crystal	space group	method	result	experiment
NaCuCdSe2	P2/c	r2SCAN shifted to the HSE06 gap	refractive index along the b axis at 589 nm 2.50; refractive index n at 35° from [100] (λ = 589 nm) 2.61; principal index of refraction at λ = 589 nm with vibration direction 47° from c 2.66	-
Zr2ON2	P1	r2SCAN shifted to the HSE06 gap	refractive index n at 52° from [100] (λ = 589 nm) 2.67; 589 nm refractive index along an indicatrix axis inclined at 36° to b 2.69; principal index of refraction at λ = 589 nm with vibration direction 39° from c 2.72	-
NaAu(IO3)4	P2_1/c	r2SCAN shifted to the HSE06 gap	refractive index along the b axis at 589 nm 1.92; principal index of refraction at λ = 589 nm with vibration direction 51° from c 2.21; refractive index n at 25° from [100] (λ = 589 nm) 2.31	-
KBa2PaSe5	Immm	r2SCAN+rVV10 shifted to the HSE06 gap	n (E ∥ a, λ = 589 nm) 2.63; refractive index along the b axis at 589 nm 2.60; nc(589 nm) 2.65	-
YGaCl4	C2/c	r2SCAN+rVV10 shifted to the HSE06 gap	n (λ = 589 nm, E nearly ⊥ ab) 1.91; refractive index along the b axis at 589 nm 1.92; refractive index n at 4° from [100] (λ = 589 nm) 1.96	-
hydroboracite (CaMgB6O8(OH)6·3H2O)	-	r2SCAN shifted to the HSE06 gap	principal index of refraction at λ = 589 nm with vibration direction 35° from c 1.52; refractive index along the b axis at 589 nm 1.54; refractive index n at 22° from [100] (λ = 589 nm) 1.57	refractive index = 1.53 (hydroboracite, at 589 nm, anisotropic crystal)
Ba2ZnF8	C2/m	r2SCAN shifted to the HSE06 gap	refractive index along the b axis at 589 nm 1.67; principal index of refraction at λ = 589 nm with vibration direction 33° from c 2.95; refractive index n at 13° from [100] (λ = 589 nm) 4.68	-
(C3H5ON2)(NO3)	Cc	r2SCAN+rVV10 shifted to the HSE06 gap	n (E ∥ a, λ = 589 nm) 1.53; refractive index along the b axis at 589 nm 1.75; nc(589 nm) 1.84	-
Rb2AcBiSe4	P2/m	r2SCAN+rVV10 shifted to the HSE06 gap	n (λ = 589 nm, E nearly ⊥ ab) 2.60; refractive index n at 4° from [100] (λ = 589 nm) 2.82; refractive index along the b axis at 589 nm 2.97	-
C10H8BrN	P2_1/c	r2SCAN+rVV10 shifted to the HSE06 gap	refractive index along the b axis at 589 nm 1.81; RI at 589 nm (almost normal to the bc plane) 2.08; principal index of refraction at λ = 589 nm with vibration direction 8° from c 2.27	-
LiCoInF6	P4_2nm	r2SCAN+U shifted to the HSE06 gap	RI at 589 nm (polarization ⊥ c) 1.50; nc(589 nm) 1.53	-
AlSnAsO6	P-31c	r2SCAN shifted to the HSE06 gap	RI at 589 nm (polarization ⊥ c) 1.95; nc(589 nm) 1.92	-
C15H10Cl2O2	P-1	r2SCAN+rVV10 shifted to the HSE06 gap	RI at 589 nm (almost normal to the bc plane) 1.56; 589 nm refractive index along an indicatrix axis inclined at 39° to b 2.04; principal index of refraction at λ = 589 nm with vibration direction 35° from c 2.65	-
Tl2AsF5	Cmcm	r2SCAN+rVV10 shifted to the HSE06 gap	n (E ∥ a, λ = 589 nm) 1.93; refractive index along the b axis at 589 nm 1.85; nc(589 nm) 1.93	-
C8H8N2Na2O14U	P-1	r2SCAN+U shifted to the HSE06 gap	589 nm refractive index along an indicatrix axis inclined at 42° to b 1.58; refractive index n at 45° from [100] (λ = 589 nm) 1.83; principal index of refraction at λ = 589 nm with vibration direction 35° from c 1.88	-
CuUSn2S5	Cmc2_1	r2SCAN+rVV10 shifted to the HSE06 gap	n (E ∥ a, λ = 589 nm) 3.64; refractive index along the b axis at 589 nm 3.56; nc(589 nm) 3.34	-
SrRhF6	R-3	r2SCAN shifted to the HSE06 gap	RI at 589 nm (polarization ⊥ c) 1.87; nc(589 nm) 1.89	-
Nb2S2IBr	Imm2	r2SCAN+rVV10 shifted to the HSE06 gap	n (E ∥ a, λ = 589 nm) 4.57; refractive index along the b axis at 589 nm 2.88; nc(589 nm) 2.90	-
C9H6O8Pb2	P-1	r2SCAN+rVV10 shifted to the HSE06 gap	refractive index n at 42° from [100] (λ = 589 nm) 1.78; 589 nm refractive index along an indicatrix axis inclined at 47° to b 2.05; principal index of refraction at λ = 589 nm with vibration direction 32° from c 2.07	-
YMn3(BO3)4	R3	r2SCAN+U shifted to the HSE06 gap	RI at 589 nm (polarization ⊥ c) 2.14; nc(589 nm) 2.07	-
K2S5	P2_12_12_1	r2SCAN+rVV10 shifted to the HSE06 gap	n (E ∥ a, λ = 589 nm) 2.35; refractive index along the b axis at 589 nm 2.24; nc(589 nm) 2.25	-
tetragonal SrCuO2	-	r2SCAN shifted to the HSE06 gap	RI at 589 nm (polarization ⊥ c) 3.23; nc(589 nm) 1.97	-
Ba5Sb2OS	P4/mmm	r2SCAN+rVV10 shifted to the HSE06 gap	RI at 589 nm (polarization ⊥ c) 3.15; nc(589 nm) 3.32	-
Rb3K2TlF6	C2/m	r2SCAN shifted to the HSE06 gap	principal index of refraction at λ = 589 nm with vibration direction 28° from c 1.55; refractive index n at 14° from [100] (λ = 589 nm) 1.55; refractive index along the b axis at 589 nm 1.56	-
Na7H5O	Cmcm	r2SCAN shifted to the HSE06 gap	n (E ∥ a, λ = 589 nm) 1.66; refractive index along the b axis at 589 nm 1.70; nc(589 nm) 1.71	-
K2ZrI2Cl4	I4/mmm	r2SCAN+rVV10 shifted to the HSE06 gap	RI at 589 nm (polarization ⊥ c) 1.93; nc(589 nm) 2.04	-
Na3PrAc2Te6	C2/m	r2SCAN+rVV10 shifted to the HSE06 gap	principal index of refraction at λ = 589 nm with vibration direction 36° from c 2.71; refractive index n at 47° from [100] (λ = 589 nm) 2.88; refractive index along the b axis at 589 nm 2.89	-
Rb2HfBr2Cl4	I4/mmm	r2SCAN+rVV10 shifted to the HSE06 gap	RI at 589 nm (polarization ⊥ c) 1.82; nc(589 nm) 1.87	-
LuBiV2O8	I-4m2	r2SCAN shifted to the HSE06 gap	RI at 589 nm (polarization ⊥ c) 2.20; nc(589 nm) 2.41	-
CsNaHgF6	P312	r2SCAN shifted to the HSE06 gap	RI at 589 nm (polarization ⊥ c) 1.74; nc(589 nm) 1.73	-
Li2TlYBr6	R3	r2SCAN shifted to the HSE06 gap+SOC	RI at 589 nm (polarization ⊥ c) 2.00; nc(589 nm) 1.97	-
AgAlGe2O6	C2/c	r2SCAN shifted to the HSE06 gap	n (E ∥ a, λ = 589 nm) 1.72; refractive index along the b axis at 589 nm 1.74; RI (λ = 589 nm, ⊥ ab plane) 1.74	-